First-principles data

compound & symmetry & functional & remark & ratio of bulk modulus to shear modulus & longitudinal sound velocity [km/s] & transverse elastic wave velocity v_t [km/s] & average sound velocity [km/s] & Debye temperature T_D [K] & lower limit of lattice thermal conductivity [W/(m·K)] \\
\hline
LaRh5SbP2 & P4/mmm, no. 123 & r²SCAN & metallic, and in good metals electrons carry most of the heat & 6.11 & 4.79 & 1.75 & 1.99 & 225 & 0.66 \\
Ba4Ni3C5 & C2/m, no. 12 & r²SCAN & metallic, and in good metals electrons carry most of the heat & 3.31 & 3.91 & 1.82 & 2.04 & 224 & 0.57 \\
Zr2Fe2In & Cmmm, no. 65 & r²SCAN & metallic, and in good metals electrons carry most of the heat & 2.24 & 4.80 & 2.54 & 2.84 & 321 & 0.79 \\
Hf2TiAuN & P4/mmm & r²SCAN & metallic, and in good metals electrons carry most of the heat & 1.86 & 4.99 & 2.79 & 3.11 & 368 & 0.93 \\
Ni2PtIn & P4/mmm, no. 123 & r²SCAN & metallic, and in good metals electrons carry most of the heat & 2.41 & 4.74 & 2.45 & 2.74 & 339 & 0.93 \\
SrMg4Pt & Pmma, no. 51 & r²SCAN & metallic, and in good metals electrons carry most of the heat & 1.82 & 4.07 & 2.29 & 2.55 & 260 & 0.57 \\
Ca2PtAl & R3m & r2SCAN+rVV10 & metallic, and in good metals electrons carry most of the heat & 4.14 & 3.11 & 1.33 & 1.50 & 146 & 0.34 \\
Zr2Pt2InBi & I-42d, no. 122 & r²SCAN & - & 2.25 & 4.36 & 2.30 & 2.57 & 272 & 0.63 \\